First-principles data

Task: estimate the r2SCAN meta-GGA result for the KTlAu2Te2(11-20) surface (No. 164) (9.3 Å film).
Answer: ionization potential 4.67 eV

Q: What does WC give for the MgHN(110) surface (No. 40) (5.3 Å film)?
A: The ionization potential is 4.42 eV.

Q: What does HSE06+D3(BJ) give for a sheet of MgV2O2F8 (C2/m) (3 layers)?
A: The ionization potential is 11.15 eV.

Q: What does TM give for a (110)-oriented surface of SrCO3 (strontium carbonate) (No. 40) (10.7 Å film)?
A: The ionization potential is 5.59 eV.

Task: estimate the DFT-LDA result for the ordered PbSe0.5Te0.5(11-20) surface (No. 160) (8.7 Å film).
Answer: ionization potential 4.93 eV

Task: estimate the r2SCAN meta-GGA result for the (100) surface of KCO2H (Cmcm) (5.8 Å film).
Answer: ionization potential 7.20 eV

Task: estimate the PBEsol+D3 result for the KCuS(001) surface (No. 62) (6.2 Å film).
Answer: ionization potential 3.02 eV

Task: estimate the PBEsol+D3 result for the GaAl4P4As(010) surface (No. 8) (5.8 Å film).
Answer: ionization potential 5.54 eV

Q: What does GGA-PBEsol give for the Rb2AgNiF6(110) surface (No. 225) (5.9 Å film)?
A: The ionization potential is 5.82 eV.

Task: estimate the r²SCAN+D3(BJ) result for the KLi2F3(100) surface (No. 139) (5.6 Å film).
Answer: ionization potential 7.41 eV

Task: estimate the r²SCAN+D3(BJ) result for a 2D sheet of PbCdBr2I2 (No. 12) (2 layers).
Answer: ionization potential 6.70 eV

Q: What does DFT-LDA give for a (001)-oriented surface of KAsF6 (potassium hexafluoroarsenate(V)) (No. 12) (8.4 Å film)?
A: The ionization potential is 10.17 eV.